With r²SCAN+U, we obtain for Sr₂Y₄Cu₂Fe₂O₁₃ (No. 15) an energy above hull (E_hull) of 6 meV/atom and a ρ of 5.53 g/cm^3.
With r2SCAN, we obtain for intermetallic HfPd₉Ag₂ (No. 123) (remark: metallic, and in good metals electrons carry most of the heat) a B/G of 3.12, a longitudinal wave velocity of 4.45 km s⁻¹, a shear sound velocity of 2.11 km s⁻¹, an average elastic wave velocity vm of 2.37 km s⁻¹, a Debye characteristic temperature of 283 K and a minimum lattice thermal conductivity of 0.77 W/(m K).
Calculations on the cerium thorium protactinium nitride Ce₃Th₂PaN₆ (No. 12) with r2SCAN yield a V/N of 16.7 A^3/atom.
With r2SCAN, we obtain for the manganese cobalt nickel germanide MnCoNiGe (No. 216) an ε′(633 nm) of 15 and an imaginary part of the dielectric constant at a wavelength of 633 nm of 17.
Calculations on Mg₂Ru₅SiP₂ (No. 127) with r2SCAN yield a Ru 4d electron count per atom (filled states) of 7.5, a DOS-weighted average of E − EF over occupied Ru 4d states of -2.57 eV, a Si 3p electron count per atom (filled states) of 2.8, a DOS-weighted average of E − EF over occupied Si 3p states of -4.12 eV, a P 3p electron count per atom (filled states) of 3.4 and a DOS-weighted average of E − EF over occupied P 3p states of -5.86 eV.
Calculations on Cd(O2)Cl2 (C2/m) with r²SCAN+rVV10 yield a V/N of 21.4 A^3/atom.
Calculations on the francium zinc manganese fluoride FrZnMnF₆ (No. 74) with r²SCAN+U yield an energy above hull (E_hull) of 0.0 meV/atom, a ρ of 5.31 g/cm^3 and a formation energy E_f calculated with spin–orbit coupling (SOC) of -2.837 eV atom⁻¹.
Calculations on Mn3Ir (P63/mmc) with r2SCAN yield a V/N of 14.1 A^3/atom.
With r2SCAN, we obtain for the platinum copper silicide Pt₅CuSi (No. 123) a g(EF) of 0.73 per eV per atom.
Calculations on intermetallic NbPd₂Zn (No. 123) with r2SCAN yield an unscreened Drude ħω_p of 5.55 eV, a lowest of the three principal unscreened plasma energies of 5.37 eV, a lowest volume plasmon energy Ep of 11.71 eV, a −ε′/ε″ (633 nm) of 0.29, an opaque-surface solar absorptance α_sol of 37 % and a visible transmittance T_vis at a film thickness of 10 nm of 24 %.
With r2SCAN, we obtain for intermetallic Y₂Pd₄Al₅ (No. 69) a width of the energy range where the principal components of Re ε differ in sign of 0.00 eV and an average interband contribution to Im(ε) in the 800–2500 nm range of 38.
Calculations on intermetallic LaY₃Mg₄ (No. 123) with r2SCAN yield a shear modulus of 20.7 GPa, a Young's modulus (Y) of 52.9 GPa, a Poisson coefficient of 0.28, a ρ of 3.65 g/cm^3, a B of 40.0 GPa and a universal anisotropy index (5G_V/GR + KV/KR − 6) of 3.6.
With r2SCAN, we obtain for the lanthanum copper silicide LaCuSi₂ (No. 63) a V/N of 18.7 A^3/atom.
With r2SCAN, we obtain for the lithium gold antimonide Li₂AuSb (No. 216) an Au 5d PDOS at EF (states/eV/Au atom) of 0.017, a Sb 5s PDOS at EF (states/eV/Sb atom) of 0.026 and a Sb 5p PDOS at EF (states/eV/Sb atom) of 0.076.
Calculations on intermetallic LuGa₂ (No. 74) with r2SCAN yield an intraband plasma frequency of 4.62 eV, a square root of the mean-square Fermi velocity of 6.03 ×10⁵ m/s, a product of resistivity and mean free path of 14.6 ×10⁻¹⁶ Ω m², an ωp,min of 4.26 eV, an ωp,max of 5.26 eV and a ρλ product along the best axis of 10.7 ×10⁻¹⁶ Ω m².
With r2SCAN, we obtain for V6AlP (Pm-3) a spectral position of the reflectivity minimum of 520 nm and a reflectance R(λ_dip) of 56 %.